DFT results

crystal & system & functional & result \\
\hline
gaseous Cu(OEt) & - & ωB97M-V//PBE0-D3(BJ) & ground-state spin multiplicity 1 \\
gaseous MoCl2⁻ & anion of: molybdenum dichloride & ωB97M-V//ωB97X-D3(BJ) & spin multiplicity of the ground state 6 \\